Computed values

Calculations on an H atom (of a hydroxyl; nearest O at 0.983 and 1.89 Å; its O has In at 2.25 Å (which has 6 O), In at 2.27 Å (6 O), In at 2.28 Å (6 O)) at interstitial H (charge +1; as a hydroxyl; nearest metals In at 2.8 Å, In at 2.9 Å, In at 2.9 Å, In at 3.0 Å and In at 3.0 Å) in amorphous In-Ga-Zn-O (In:Ga:Zn = 10:1:1) with r²SCAN (remark: such values missed their lab check, which had only other elements; a learned potential made the glass; includes a lasting rearrangement of the glass) yield a quadrupole coupling C_Q of ²H of 0.242 MHz and a field-gradient asymmetry η of 0.00.
With transition-state theory on r2SCAN+rVV10 with PBEsol's prefactor, we obtain for an isolated Pt adatom at the A step of stepped Ru(0001) (square microfacet) (remark: this method missed its lab check on barriers; the slab's magnetism may be an artefact) a rate per path of hopping on the terrace (25 °C) of 6.3e+06 s⁻¹, a rate per path of hopping on the terrace (100 °C) of 8e+07 s⁻¹, a rate per path of hopping on the terrace (250 °C) of 1.5e+09 s⁻¹ and a rate per path of hopping on the terrace (400 °C) of 7.3e+09 s⁻¹.
Calculations on the nearest metal to an H on metal at an O vacancy holding two H (charge 0) in amorphous In-Ga-Zn-O (In:Ga:Zn = 2:3:1) with r²SCAN (remark: such values missed their lab check; a learned potential made the glass; some sites include a lasting rearrangement of the glass) yield a size of the quadrupole coupling C_Q of ⁷¹Ga (mean over 9 sites where that is Ga) of 18.7 MHz, a size of the quadrupole coupling C_Q of ⁷¹Ga (lowest of 9 sites where that is Ga) of 7.1 MHz, a size of the quadrupole coupling C_Q of ⁷¹Ga (highest of 9 sites where that is Ga) of 29.3 MHz and a scatter (1σ) of the size of the quadrupole coupling C_Q of ⁷¹Ga (over 9 sites where that is Ga) of 6.8 MHz.
Calculations on an As-for-Zn substitution (As_Zn) in sphalerite ZnSe (charge state +1, free-carrier scattering neglected, defect concentration 1 × 10²⁰ cm⁻³) with HSE06 (partly with r2SCAN force constants) + T-matrix and Boltzmann transport (remark: the same calculation in r2SCAN missed its lab check on dopants that give free carriers; the defect's scattering is probably a little low; from a small supercell, whose images affect the defect strongly) yield a reduction of the lattice thermal conductivity at 300 K of 43 % and an added thermal resistivity at 300 K of 43 m K/kW.
Calculations on the reaction CO* → C* + O* on Ni-terminated δ-Ni2Si(100) (axes b < a < c) precovered with 5.7 CO per nm² (1.05 nm² surface supercell) with r2SCAN+rVV10//rev-vdW-DF2 (remark: the same calculation in rev-vdW-DF2 missed its lab check on clean surfaces' barriers) yield an activation barrier from the adsorbed reactant of 2.02 eV, a reverse activation barrier from the separately adsorbed products of 0.72 eV, an energy of the transition state relative to the gas-phase reactant of 0.40 eV and an energy of the transition state less that on the clean surface, both relative to the gas of 0.09 eV.
Calculations on the complex formed by a Ca-for-Hf substitution and a Zr-for-Hf substitution (Ca_Hf–Zr_Hf) in monoclinic HfO2 in P2_1/c (charge state -2) with r²SCAN (remark: such values missed their lab check) yield an initial-state O 1s binding-energy shift from the perfect crystal (one atom 3.0 Å from the defect's centre, the 2nd highest in value of 3 sorts there) of -0.42 eV, an initial-state O 1s binding-energy shift from the perfect crystal (one atom 3.0 Å from the defect's centre, the highest in value of 3 sorts there) of -0.36 eV, an initial-state O 1s binding-energy shift from the perfect crystal (one atom 3.4 Å from the defect's centre) of -0.84 eV, an initial-state O 1s binding-energy shift from the perfect crystal (one atom 3.8 Å from the defect's centre, the lower in value of 2 sorts there) of -0.79 eV, an initial-state O 1s binding-energy shift from the perfect crystal (one atom 3.8 Å from the defect's centre, the higher in value of 2 sorts there) of -0.34 eV and an initial-state O 1s binding-energy shift from the perfect crystal (one atom 4.1 Å from the defect's centre) of -0.35 eV.
With HISS, we obtain for a vacancy of Si next to interstitial H in zinc-blende SiGe in F-43m (an ordered alloy, net spin 2 μB at charge -1 and 1 μB at charge -2) (remark: the spin is unsure; such values missed their lab check) an emission width at 0 K (hole capture at charge -2) of 0.13 eV.
With r2SCAN with HSE06 band edges, we obtain for interstitial Au in InAl3P4 in P-43m (an ordered alloy) (remark: a lower state may be missing) a highest stable charge of 1 e and a lowest stable charge of -1 e.
With r2SCAN+rVV10, we obtain for an O dangling bond (backed by one Al) with added H near the interface of amorphous Al2O3 on monolayer MoS2 (0.3 Å into the a-Al2O3 from interface 2) (remark: one site in one model; a nearby site is lower; a lower state of another sort isn't counted; includes a wider rearrangement of the stack; a lower structure may be missing; not checked against measurements) a binding energy (positive if bound) relative to interstitial H 6.5 Å into the amorphous Al2O3 (Fermi level at the CBM of monolayer MoS2) of 1.98 eV.
Calculations on a Ga atom (bonded to 5 O; 3.11 Å from the defect) at interstitial H (charge -1; as H on metal; nearest metals Ga at 1.5 Å, In at 2.2 Å, Ga at 2.7 Å, Ga at 3.1 Å and Ga at 3.2 Å) in amorphous In-Ga oxide (In:Ga = 1:5) with r²SCAN (remark: such values missed their lab check; a learned potential made the glass; usually not the lowest form at this charge) yield a quadrupole coupling C_Q of ⁷¹Ga of 7.9 MHz and a field-gradient asymmetry η of 0.56.
Calculations on an O atom (bonded to 3 In and 1 Ga; 3.48 Å from the defect) at interstitial H (charge -1; as a hydroxyl; nearest metals In at 2.5 Å, In at 2.5 Å, In at 2.6 Å, In at 2.8 Å and Ga at 3.0 Å) in a-InGaO (In:Ga = 1:1) with LAK on r2SCAN geometries (remark: such values missed their lab check; a learned potential made the glass; metals trap two of the electrons, and in HSE06 such forms are almost never as stable as charge +1; includes a lasting rearrangement of the glass) yield a quadrupole coupling C_Q of ¹⁷O of 1.83 MHz.
Calculations on an N dangling bond (backed by two Si) with S in place of the N near the interface of Si3N4 on the polar faces of GaN (Si3N4/GaN interface #1 (Ga-polar, (0001)), 5.4 Å on the amorphous Si3N4 side) with HSE (remark: one site in one model; shallow levels aren't counted) yield a stable charge with the Fermi level at the VBM of GaN of 1 e and a stable charge with the Fermi level at the CBM of GaN of 0.00 e.
With rev-vdW-DF2, we obtain for F-adlayer-covered stepped Ir(211) (F at a coverage of 9.6 × 10¹⁸ atoms m⁻²) (remark: this method missed its lab check on pure metals) a mean adsorption energy per F atom (F taken from gaseous HF minus ½ H2, negative if exothermic) of 0.03 eV.
Calculations on a Zr atom (bonded to 7 O at 2.06 to 2.28 Å; 3.3 Å from the defect's centre; 4.9 Å into the amorphous ZrO2 from the other interface) at interstitial H (charge +1; 5.1 Å into the amorphous ZrO2 from the interface) in a stack of ZrO2 on Al2O3 (both amorphous) with r2SCAN ΔSCF on HSE06 geometries (remark: atoms' shifts narrowly missed their lab check; one small model of the interface; includes a wider rearrangement of the stack) yield a core-level Zr 3d binding-energy shift (relative to the mean line inside the amorphous ZrO2 without the defect) of -0.10 eV.
With r2SCAN+rVV10 on rev-vdW-DF2 geometries, we obtain for an ordered monolayer of the phosphonic acid C18H39O3P (R-PO(OH)2 → RPO3* + H2, R = octadecyl) on bare Au(111) substrate (coverage 4.58 molecules nm⁻², 1 per surface cell) (remark: this kind of calculation missed its lab check; such changes were mostly too negative; without the herringbone reconstruction) a change in work function on coating of 0.28 eV.
Calculations on two parallel MoSi2N4 layers sliding from AbBcBbA BcCaCcB to AbBcBbA CaAbAaC registry (biaxial strain ε = +2%, site order: bottom to top, uppercase = anion) with rev-vdW-DF2 (remark: not checked against measurements) yield a lattice constant (fixed at the lone layer's with this strain) of 2.962 Å, a change in the electrostatic potential step (vacuum above minus below) of -338.7 mV, a switchable 2D polarization (half the magnitude of the change in the vertical dipole per area) of 1.500 pC/m, a peak interlayer shear stress of 518 MPa, a 2D elastic constant C11 of one layer of 475.3 N/m and a 2D elastic constant C12 of one layer of 120.3 N/m.
Calculations on the reaction of CrO2Cl2 with H2O2 to form CrO2(OOH)Cl and HCl in the gas phase with ωB97M-V//ωB97X-D3(BJ) (remark: this method missed its lab check on transition metals' reaction enthalpies) yield a reaction enthalpy at 298 K of 5.2 kJ/mol, a Gibbs energy of reaction at 100 °C and 1 bar of 9.4 kJ/mol, a Gibbs energy of reaction at 200 °C and 1 bar of 10.5 kJ/mol, a Gibbs energy of reaction at 300 °C and 1 bar of 11.5 kJ/mol and a Gibbs energy of reaction at 400 °C and 1 bar of 12.3 kJ/mol.
Calculations on a Si-for-Pt substitution (Si_Pt) in Al2 Pt1 in Fm-3m with r²SCAN (remark: not checked against measurements) yield a solution energy (against bulk Si and bulk Pt) of 2.13 eV.
Calculations on a C atom (bonded to H, 2 C and O) of intact adsorbed iPrOH on adsorbate-free Ta(110) (adsorbate coverage of 0.81 per nm²) with r2SCAN+rVV10 (remark: at best metastable, as a reacted form is lower) yield a bond length C-H of 1.10 Å, a bond length C-C of 1.51 Å, a bond length C-O of 1.51 Å and a height above the adsorbate-free surface's top heavy atom of 3.1 Å.
With rev-vdW-DF2, we obtain for 2-atom Ru cluster on H-passivated Si(111) with one H per surface Si atom (lowest-energy structure found, surface reactions included) (remark: the same calculation in r2SCAN+rVV10 missed its lab check; an atom lies within the surface; the lowest form lies wholly beneath the top layer; it reacts with the surface, and a lower structure may well be missing) a binding energy per atom against isolated adatoms (positive if bound) of 0.42 eV and an energy per atom relative to the bulk metal of 1.60 eV.
Calculations on a Tc-for-Ti substitution (Tc_Ti) in rutile (TiO2) (charge 0, spin 3/2, about D2h symmetry, nucleus: Ti with 6 O at 1.93 to 2.00 Å, 3.57 Å from the atom with the most spin, mean of 4 alike) with PBEsol on HSE06 geometries yield a net spin on the atom (in its Voronoi cell) of 0.026 electrons.
With transition-state theory on PBEsol, we obtain for a single Al adatom at a B step (with a triangular microfacet), with Mn in every second site of its edge, of Al(111) (remark: the same calculation in r2SCAN+rVV10 missed its lab check on barriers; the added element's arrangement is assumed; only a scale, as the barrier is under 3 kT) a rate per path of descending the step by exchange (25 °C) of 8.7e+11 s⁻¹, a rate per path of descending the step by exchange (100 °C) of 8.8e+11 s⁻¹, a rate per path of descending the step by exchange (250 °C) of 8.9e+11 s⁻¹ and a rate per path of descending the step by exchange (400 °C) of 8.9e+11 s⁻¹.
With r2SCAN on HSE06 geometries, we obtain for the complex formed by an Y-for-La substitution and an O self-interstitial (Y_La–O_i) in hexagonal La2O3 in P-3m1 (charge -1, spin 1/2, about Cs symmetry, nucleus: La with 7 O at 2.35 to 2.73 Å, 3.93 Å from the atom with the most spin) (remark: this charge is never the stable one; the isotropic part lacks core polarization) an isotropic ¹³⁹La hyperfine coupling a of 29.6 MHz and an axial ¹³⁹La hyperfine coupling b (A∥ = a + 2b) of 11.4 MHz.
With RPBE, we obtain for Cl at an interstitial site (Cl_i) in Fe in Im-3m (FM state, most stable position, Cl 6-fold coordinated to Fe) a Bader charge of Cl of -0.85 e, a Bader volume of Cl of 12.4 Å³, a magnetic moment of Cl of 0.00 μB and a change in total magnetic moment from the perfect crystal of -0.1 μB.
With ωB97M(2) with measured sublimation enthalpies, we obtain for the reaction Ni(tmeda)Cl2(g) → Ni(s) + tmeda(g) + Cl2(g) (tmeda: tetramethylethylenediamine) (remark: the same calculation in ωB97M-V missed its lab check) a reaction enthalpy at 298 K of 3.45 eV.
Calculations on the complex formed by a C-for-S substitution and a N-for-S substitution (C_S–N_S) in 2H-WS2 (2H polytype, at the measured lattice, charge -1, C3v symmetry, local vibrational mode: the highest of 4, 2-fold degenerate) with GGA-PBEsol yield a harmonic wavenumber of 742 cm-1.
Calculations on C_i near the nitrided SiO2/4H-SiC(11-20) interface (0.9 Å into the 4H-SiC from interface 2, bonded to 1 O at charge +2, bonded to 1 N + 3 Si at charge -2) with HSE (remark: one site in one model; not converged with the cell's size; its depth differs with its charge; this method missed its lab check) yield an effective correlation energy U (charge +1) of 0.60 eV.
Calculations on anatase TiO2 with 1 V for Ti and 1 N for O in 16 formula units (lowest arrangement found, stress-free, space group Pm, the ideal anatase cell's axes a ≤ b, single domain at 0 K and fixed strain) with r2SCAN+rVV10 with PBEsol's Born charges and ε∞ (remark: this method missed its lab check) yield a mean static permittivity of 46.4, a static permittivity along a of 55.5, a static permittivity along b of 55.3 and a static permittivity along c of 28.3.
With DD-PBE0, we obtain for a-In-Sn-Zn-O (In:Sn:Zn = 1:1:1) containing an H_i defect (sample #3 (150 atoms), Fermi level at the CBM, relative to ½H2) (remark: a learned potential made the glass; not checked against measurements) a formation energy at the most stable site (charge +1) of -0.95 eV and a formation energy at the most stable site (charge -1, counting only the hydride at -1) of 0.65 eV.
Calculations on a Li-for-Si substitution (Li_Si) in Nb1 Si2 in P6_222 (chemical-potential range limited by precipitation of the pure elements or by vacancies forming spontaneously, without other compounds as competing phases) with optB86b-vdW on r2SCAN geometries (remark: not checked against measurements) yield a solution energy (Nb-rich, Li from bulk Li) of 0.33 eV and a solution energy (Si-rich, Li from bulk Li) of 1.13 eV.
Calculations on gaseous Rh(NH2)2 (name: diamidorhodium) with r2SCAN-D4//ωB97X-D3(BJ) (remark: not checked against measurements; a ground state's spin is unsure; this method's vertical and adiabatic electronic energies are in an impossible order, so at least one is poor) yield an adiabatic electron affinity of 1.17 eV.
Calculations on an O atom (bonded to 1 Ga and 2 Zn at 1.80 to 1.95 Å) in amorphous In-Ga-Zn-O (In:Ga:Zn = 1:3:6) (sample 6, generated by quenching, no defect introduced) with r2SCAN with semicore states (remark: such values missed their lab check; a learned potential made the glass) yield a quadrupole coupling C_Q of ¹⁷O of -2.95 MHz.